Computed values

1. KMnF5 in Cmce, orthorhombic: DFT-r2SCAN largest spin moment on one atom 2.790 μB
2. PdFe in P-6m2, hexagonal, lattice parameters set to CoFe values: DFT-PBEsol (remark: doubtful) largest spin moment on one atom 1.759 μB; vs lab value: unstrained PdFe (CuAuI type, P4/mmm): ordered moment 2.85 μB (for Fe)
3. Li4MnCo3O8 in R-3m, rhombohedral: DFT-PBE largest spin moment on one atom 1.976 μB, energy relative to the P2/m structure -19.22 meV/atom
4. Eu2SrPBi in P4/mmm, tetragonal, lattice parameters set to Ba2SrPBi values: WC largest spin moment on one atom 6.845 μB
5. FeCdO4 in Imma, at 9 GPa: WC largest spin moment on one atom 1.639 μB
6. SrCr2F8 in C2/m, monoclinic: PBE+U largest spin moment on one atom 2.920 μB
7. BaMn4O8 in I4/m, tetragonal: PBE+U largest spin moment on one atom 3.680 μB
8. Mn3NiSn2O8 in Imma, orthorhombic: DFT-r2SCAN largest spin moment on one atom 4.500 μB